Simulation summary

Formula & Case & Theory & Remark & Average net cation charge from Bader analysis in cation layer 1 from the surface, mean of both surfaces [e] & Average net cation charge from Bader analysis in cation layer 2 from the surface, mean of both surfaces [e] \\
\hline
a free-standing (110) film of 4 cation layers cut from rutile (P42/mnm) GeO2 & 2×1 cell, with 2 HF taken up on each face per 36 Å² cell & r2SCAN+rVV10 & not checked against measurements & 2.60 & 2.59 \\